Compound  Symmetry  Case  Method  Remark  Result
W3Nb  Pm-3n  -  HSE12s  doubtful  mean density of states in a window of roughly ±0.2 eV centred on E$_F$ 0.642 states/eV per atom
Pt$_2$Sn$_3$S$_8$Se$_2$  P3m1  under uniaxial strain of -1.5% in the [11$\bar{2}$0] direction  HSE06+D3(BJ)  -  average volume per atom 20 Å³ per atom
SrBaF$_2$  C2/m  -  r2SCAN  -  maximum phonon frequency at Γ (simulation cell) 282.5 1/cm
Sc$_2$Rb$_2$F$_4$Br$_3$Cl  I4mm  -  r2SCAN+D3(BJ)  -  average high-frequency dielectric constant 2.773; long-wavelength index of refraction (isotropic average) 1.665; birefringence (n$_e$ − n$_o$) 0.170